Calculations on Mg2PbS2Se in Cmc2_1 with PET-MAD-S 1.6 (machine-learned potential) yield a ΔH_f of -1.25 eV/atom. Calculations on Au2InScSe3S in P1 with DFT (PBEsol) yield a ΔH_f of -0.61 eV/atom. With PET-OMat-S (machine-learned potential), we obtain for Ta3Cr2 in R-3m a ΔH_f of 0.02 eV/atom. Calculations on intermetallic MgHfPd2 in Fm-3m with hybrid DFT (HSE06) yield a ΔH_f of -0.82 eV/atom. With TM, we obtain for GeAl2ZrO6 in P-3m1 a ΔH_f of -2.53 eV/atom. Calculations on Au4S4I3Br in P1 with HSE06+D3(BJ) yield a ΔH_f of -0.17 eV/atom. With DFT (r2SCAN), we obtain for the zirconium nickel silicide ZrNi2Si2 in I4/mmm a ΔH_f of -0.85 eV/atom. With r2SCAN+rVV10, we obtain for tin sesquiselenide in R-3m a ΔH_f of -0.43 eV/atom. With DFT (r2SCAN), we obtain for the yttrium silicide Y2Si3 in Fdd2 a ΔH_f of -0.65 eV/atom. With SevenNet-0 (machine-learned potential), we obtain for intermetallic Ag2Pd3Zn in P4/mmm a ΔH_f of -0.26 eV/atom. Calculations on VSTe in R-3m with r2SCAN+D3(BJ) yield a ΔH_f of -0.78 eV/atom. Calculations on half-Heusler SnCoTa in F-43m with hybrid DFT (HSE06) yield a ΔH_f of -0.18 eV/atom. With hybrid DFT (HSE06), we obtain for GaIn3P2Sb2 in Cm a ΔH_f of -0.26 eV/atom. Calculations on Zr4Cu3PdAl4 in P2/m with DFT (PBEsol) yield a ΔH_f of -0.50 eV/atom. With DFT (r2SCAN), we obtain for Cd2Cs2F4BrCl in I4mm a ΔH_f of -2.30 eV/atom. With DFT (PBEsol), we obtain for InHgPS in R3m a ΔH_f of -0.24 eV/atom. Calculations on the sodium lead sulfide Na2Pb2S3 in C2/m with DFT (PBEsol) yield a ΔH_f of -0.75 eV/atom. Calculations on ScInCO in R-3m with DFT (LDA) yield a ΔH_f of -1.24 eV/atom. Calculations on Mg5OSe4 in I-4m2 with DFT (r2SCAN) yield a ΔH_f of -1.65 eV/atom. Calculations on intermetallic Fe4Pd6ZnAg in I4/mmm with DFT (PBEsol) yield a ΔH_f of -0.11 eV/atom. With hybrid DFT (HSE06), we obtain for intermetallic Rh2CuTi3 in Cmmm a ΔH_f of -0.64 eV/atom. With r2SCAN+rVV10, we obtain for Nb3SnS8 in P-3m1 (remark: doubtful: it includes the strain energy of another functional's geometry) a ΔH_f of -0.98 eV/atom. With PET-OMAD-S (machine-learned potential), we obtain for SrBa3N4Cl2 in P1 a ΔH_f of -1.30 eV/atom. Calculations on Hf6NiAl2 in P-62m with BEEF-vdW yield a ΔH_f of -0.34 eV/atom.